Relaxed structures from a DFT study of C2 adsorbed on Al/Rh-terminated RhAl(110) precovered with 15.8 Al per nm²

They can include metastable forms and reference structures, such as a clean host or a free molecule. Learned potentials proposed many of the starting structures, and made any amorphous part.

A slab (Al48C2Rh32), relaxed in rev-vdW-DF2 with the first 32 atoms held:
82
Lattice="10.3569 0 0 -3.4523 9.7646 0 0 0 22.5" pbc="T T F"
Rh 0.863 1.221 6
Al 3.452 1.221 6
Rh 6.042 1.221 6
Al 8.631 1.221 6
Al 0 3.662 6
Rh 2.589 3.662 6
Al 5.178 3.662 6
Rh 7.768 3.662 6
Rh -0.863 6.103 6
Al 1.726 6.103 6
Rh 4.315 6.103 6
Al 6.905 6.103 6
Al -1.726 8.544 6
Rh 0.863 8.544 6
Al 3.452 8.544 6
Rh 6.042 8.544 6
Al 0 0 8.114
Rh 2.589 0 8.114
Al 5.178 0 8.114
Rh 7.768 0 8.114
Rh -0.863 2.441 8.114
Al 1.726 2.441 8.114
Rh 4.315 2.441 8.114
Al 6.905 2.441 8.114
Al -1.726 4.882 8.114
Rh 0.863 4.882 8.114
Al 3.452 4.882 8.114
Rh 6.042 4.882 8.114
Rh -2.589 7.324 8.114
Al 0 7.324 8.114
Rh 2.589 7.324 8.114
Al 5.179 7.324 8.114
Rh 0.866 1.212 10.231
Rh 6.037 1.215 10.198
Al 8.644 1.228 10.24
Rh 2.576 3.666 10.195
Al 5.185 3.663 10.203
Rh 7.784 3.655 10.213
Rh -0.868 6.111 10.246
Al 1.713 6.105 10.245
Rh 4.314 6.104 10.188
Al 6.921 6.117 10.242
Al 3.449 8.533 10.225
Rh 6.073 8.532 10.207
Rh 0.845 8.556 10.246
Al 3.445 1.208 10.257
Al -0.015 3.665 10.271
Al -1.719 8.545 10.296
Al 1.663 2.501 12.238
Al 6.895 2.414 12.296
Rh 4.336 2.47 12.335
Al 3.447 4.884 12.269
Rh 6.045 4.896 12.306
Al 8.628 4.857 12.325
Al 5.182 7.313 12.304
Al -0.008 7.354 12.339
Al -3.43 9.74 12.31
Rh 4.336 9.739 12.285
Al 5.201 0.004 12.363
Rh 0.85 4.902 12.438
Rh 2.612 7.287 12.367
Rh 9.469 2.411 12.509
Rh -2.589 7.327 12.522
Rh 2.629 0.062 12.596
Al 3.007 1.869 14.397
Al 5.087 3.772 14.431
Al 3.394 8.622 14.425
Al 8.834 0.629 14.539
Al 7.085 5.524 14.596
Al 6.112 1.268 14.744
Al 2.172 4.348 14.71
Al 1.458 6.801 14.659
Al 8.05 3.094 14.792
Al -0.43 4.94 14.839
Al 4.162 6.186 14.833
Al 0.348 2.457 14.923
Al -1.365 7.356 14.911
Al 6.24 7.918 14.88
Al -2.243 9.745 14.916
Al 0.565 9.191 14.99
C 4.541 2.385 15.794
C 4.234 1.141 16.023

A slab (Al48C2Rh32), relaxed in rev-vdW-DF2 with the first 32 atoms held:
82
Lattice="10.3569 0 0 -3.4523 9.7646 0 0 0 22.5" pbc="T T F"
Rh 0.863 1.221 6
Al 3.452 1.221 6
Rh 6.042 1.221 6
Al 8.631 1.221 6
Al 0 3.662 6
Rh 2.589 3.662 6
Al 5.178 3.662 6
Rh 7.768 3.662 6
Rh -0.863 6.103 6
Al 1.726 6.103 6
Rh 4.315 6.103 6
Al 6.905 6.103 6
Al -1.726 8.544 6
Rh 0.863 8.544 6
Al 3.452 8.544 6
Rh 6.042 8.544 6
Al 0 0 8.114
Rh 2.589 0 8.114
Al 5.178 0 8.114
Rh 7.768 0 8.114
Rh -0.863 2.441 8.114
Al 1.726 2.441 8.114
Rh 4.315 2.441 8.114
Al 6.905 2.441 8.114
Al -1.726 4.882 8.114
Rh 0.863 4.882 8.114
Al 3.452 4.882 8.114
Rh 6.042 4.882 8.114
Rh -2.589 7.324 8.114
Al 0 7.324 8.114
Rh 2.589 7.324 8.114
Al 5.179 7.324 8.114
Rh 0.852 1.226 10.193
Al 3.466 1.232 10.241
Al 0.003 3.669 10.205
Rh 2.612 3.652 10.223
Rh 7.743 3.664 10.208
Rh -0.862 6.099 10.184
Al 1.738 6.11 10.236
Rh 4.316 6.1 10.24
Al 6.89 6.086 10.242
Al -1.728 8.542 10.195
Rh 0.895 8.541 10.207
Rh 6.014 8.565 10.221
Rh 6.047 1.207 10.251
Al 8.615 1.207 10.265
Al 5.174 3.659 10.292
Al 3.46 8.549 10.292
Al 0.029 0.047 12.343
Al 1.712 2.4 12.33
Rh -0.857 2.481 12.304
Al 6.865 2.468 12.282
Al -1.731 4.903 12.319
Rh 0.857 4.89 12.322
Al 3.472 4.852 12.325
Rh -2.572 7.318 12.282
Al 0 7.319 12.294
Al 5.188 7.349 12.286
Rh -0.864 9.736 12.263
Al 1.76 9.732 12.36
Rh 4.282 2.384 12.536
Rh 6.055 4.886 12.503
Rh 2.579 7.325 12.461
Rh 7.815 0.068 12.724
Al 0.077 3.694 14.424
Al -1.804 8.648 14.375
Al 3.584 0.678 14.541
Al 8.393 1.98 14.479
Al 1.956 5.63 14.549
Al 6.735 6.729 14.55
Al 3.866 7.492 14.729
Al 2.89 3.176 14.82
Al -0.797 6.202 14.835
Al 1.228 8.085 14.827
Al 5.902 9.166 14.787
Al 5.56 2.469 14.866
Al 4.797 4.988 14.91
Al 7.497 4.351 14.979
Al 1.039 1.298 15.334
Al 6.646 0.151 15.468
C 8.427 0.742 16.232
C 9.679 1.063 16.311

A slab (Al48C2Rh32), relaxed in rev-vdW-DF2 with the first 32 atoms held:
82
Lattice="10.3569 0 0 -3.4523 9.7646 0 0 0 22.5" pbc="T T F"
Rh 0.863 1.221 6
Al 3.452 1.221 6
Rh 6.042 1.221 6
Al 8.631 1.221 6
Al 0 3.662 6
Rh 2.589 3.662 6
Al 5.178 3.662 6
Rh 7.768 3.662 6
Rh -0.863 6.103 6
Al 1.726 6.103 6
Rh 4.315 6.103 6
Al 6.905 6.103 6
Al -1.726 8.544 6
Rh 0.863 8.544 6
Al 3.452 8.544 6
Rh 6.042 8.544 6
Al 0 0 8.114
Rh 2.589 0 8.114
Al 5.178 0 8.114
Rh 7.768 0 8.114
Rh -0.863 2.441 8.114
Al 1.726 2.441 8.114
Rh 4.315 2.441 8.114
Al 6.905 2.441 8.114
Al -1.726 4.882 8.114
Rh 0.863 4.882 8.114
Al 3.452 4.882 8.114
Rh 6.042 4.882 8.114
Rh -2.589 7.324 8.114
Al 0 7.324 8.114
Rh 2.589 7.324 8.114
Al 5.179 7.324 8.114
Rh 0.849 1.22 10.201
Al 3.451 1.227 10.212
Rh 6.051 1.215 10.225
Al 0.001 3.656 10.211
Rh 2.604 3.663 10.204
Rh 7.756 3.669 10.224
Rh -0.883 6.104 10.181
Al 1.743 6.117 10.218
Al -1.742 8.53 10.216
Rh 0.885 8.541 10.182
Al 8.627 1.21 10.279
Al 5.182 3.673 10.284
Rh 4.334 6.098 10.253
Al 6.892 6.093 10.284
Rh 6.022 8.549 10.251
Al 3.464 8.553 10.286
Al 0.008 0.027 12.342
Al 1.725 2.439 12.325
Al 6.905 2.442 12.26
Rh 0.847 4.911 12.27
Al 3.449 4.855 12.347
Al 8.622 4.9 12.312
Al 0 7.323 12.26
Al 5.177 7.324 12.331
Rh -0.847 9.735 12.268
Al 1.736 9.746 12.312
Rh 4.29 2.403 12.402
Rh -0.839 2.479 12.393
Rh -2.567 7.301 12.408
Rh 2.568 7.342 12.42
Rh 7.761 0.071 12.66
Rh 6.053 4.812 12.677
Al -1.855 8.847 14.442
Al 3.547 0.884 14.459
Al -0.081 3.967 14.452
Al 1.864 5.771 14.452
Al 8.516 1.991 14.616
Al 5.308 2.868 14.623
Al 6.586 7.002 14.718
Al 3.777 7.61 14.74
Al -1.001 6.43 14.825
Al 1.025 8.19 14.822
Al 6.379 0.165 14.933
Al 0.754 1.509 14.926
Al 2.714 3.341 14.912
Al 7.451 4.694 14.943
Al 4.595 5.238 15.017
Al 5.767 9.377 14.983
C 6.774 1.794 15.881
C 7.052 3.063 15.882

A slab (Al48C2Rh32), relaxed in rev-vdW-DF2 with the first 32 atoms held:
82
Lattice="10.3569 0 0 -3.4523 9.7646 0 0 0 22.5" pbc="T T F"
Rh 0.863 1.221 6
Al 3.452 1.221 6
Rh 6.042 1.221 6
Al 8.631 1.221 6
Al 0 3.662 6
Rh 2.589 3.662 6
Al 5.178 3.662 6
Rh 7.768 3.662 6
Rh -0.863 6.103 6
Al 1.726 6.103 6
Rh 4.315 6.103 6
Al 6.905 6.103 6
Al -1.726 8.544 6
Rh 0.863 8.544 6
Al 3.452 8.544 6
Rh 6.042 8.544 6
Al 0 0 8.114
Rh 2.589 0 8.114
Al 5.178 0 8.114
Rh 7.768 0 8.114
Rh -0.863 2.441 8.114
Al 1.726 2.441 8.114
Rh 4.315 2.441 8.114
Al 6.905 2.441 8.114
Al -1.726 4.882 8.114
Rh 0.863 4.882 8.114
Al 3.452 4.882 8.114
Rh 6.042 4.882 8.114
Rh -2.589 7.324 8.114
Al 0 7.324 8.114
Rh 2.589 7.324 8.114
Al 5.179 7.324 8.114
Al 3.438 1.21 10.241
Rh 6.052 1.216 10.193
Rh 7.795 3.641 10.221
Rh 2.557 3.665 10.206
Al 5.181 3.664 10.195
Rh -0.864 6.106 10.241
Al 1.714 6.096 10.237
Rh 4.313 6.108 10.184
Al 6.919 6.12 10.243
Al 3.449 8.537 10.205
Rh 6.067 8.541 10.208
Rh 0.839 8.554 10.224
Rh 0.858 1.234 10.251
Al 8.647 1.234 10.264
Al -0.008 3.657 10.292
Al -1.722 8.547 10.293
Al 5.193 0.042 12.33
Al 6.876 2.394 12.343
Rh 4.314 2.472 12.263
Al 3.451 4.888 12.295
Rh 6.022 4.889 12.282
Al 8.621 4.857 12.287
Rh 2.594 7.316 12.322
Al 5.182 7.302 12.32
Al -0.021 7.354 12.328
Al -3.412 9.737 12.281
Rh 4.311 9.724 12.302
Al 1.692 2.474 12.36
Rh 2.622 0.058 12.536
Rh 0.873 4.881 12.462
Rh 7.753 7.32 12.507
Rh 9.447 2.373 12.722
Al 5.262 3.554 14.375
Al 3.378 8.509 14.424
Al 8.868 0.462 14.478
Al 3.321 1.762 14.54
Al 7.075 5.477 14.549
Al 1.499 6.575 14.55
Al -0.41 4.716 14.731
Al 7.912 3.042 14.784
Al 2.226 4.12 14.828
Al 4.255 5.999 14.836
Al 0.561 9.026 14.82
Al -1.347 7.218 14.918
Al -2.111 9.737 14.862
Al 6.308 7.853 14.981
Al 5.865 1.138 15.332
Al 0.257 2.291 15.471
C 8.832 1.698 16.231
C 7.581 1.377 16.307

A slab (Al48Rh32), relaxed in rev-vdW-DF2 with the first 32 atoms held:
80
Lattice="10.3569 0 0 -3.4523 9.7646 0 0 0 22.5" pbc="T T F"
Rh 0.863 1.221 6
Al 3.452 1.221 6
Rh 6.042 1.221 6
Al 8.631 1.221 6
Al 0 3.662 6
Rh 2.589 3.662 6
Al 5.178 3.662 6
Rh 7.768 3.662 6
Rh -0.863 6.103 6
Al 1.726 6.103 6
Rh 4.315 6.103 6
Al 6.905 6.103 6
Al -1.726 8.544 6
Rh 0.863 8.544 6
Al 3.452 8.544 6
Rh 6.042 8.544 6
Al 0 0 8.114
Rh 2.589 0 8.114
Al 5.178 0 8.114
Rh 7.768 0 8.114
Rh -0.863 2.441 8.114
Al 1.726 2.441 8.114
Rh 4.315 2.441 8.114
Al 6.905 2.441 8.114
Al -1.726 4.882 8.114
Rh 0.863 4.882 8.114
Al 3.452 4.882 8.114
Rh 6.042 4.882 8.114
Rh -2.589 7.324 8.114
Al 0 7.324 8.114
Rh 2.589 7.324 8.114
Al 5.179 7.324 8.114
Rh 0.873 1.218 10.193
Rh 6.036 1.22 10.229
Al 8.618 1.208 10.232
Al 0.01 3.673 10.223
Rh 2.601 3.66 10.224
Rh 7.753 3.666 10.199
Rh -0.854 6.1 10.193
Rh 4.309 6.102 10.229
Al 6.892 6.091 10.232
Rh 0.874 8.542 10.224
Rh 6.027 8.549 10.198
Al -1.716 8.555 10.223
Al 3.459 1.222 10.268
Al 5.176 3.66 10.279
Al 1.733 6.105 10.267
Al 3.449 8.543 10.279
Al 0.001 0.004 12.304
Rh -0.861 2.444 12.282
Al 1.726 2.421 12.307
Al 6.903 2.466 12.314
Al -1.725 4.887 12.305
Al 3.46 4.871 12.335
Rh -2.587 7.326 12.281
Al 0 7.303 12.307
Al 5.177 7.348 12.313
Al 1.734 9.754 12.336
Rh 7.784 0.014 12.439
Rh 0.846 4.876 12.399
Rh 6.058 4.897 12.44
Rh -0.88 9.759 12.4
Rh 4.315 2.431 12.46
Rh 2.588 7.314 12.459
Al 8.5 1.623 14.5
Al 0.11 3.398 14.464
Al 6.774 6.506 14.501
Al -1.616 8.28 14.465
Al 3.738 0.36 14.756
Al 1.028 0.957 14.813
Al 5.633 2.226 14.842
Al 2.98 2.821 14.817
Al 7.574 4.071 14.827
Al 2.011 5.242 14.754
Al -0.699 5.839 14.815
Al 3.906 7.109 14.839
Al 1.253 7.702 14.818
Al 5.849 8.953 14.824
Al 4.877 4.692 14.853
Al 3.151 9.574 14.853
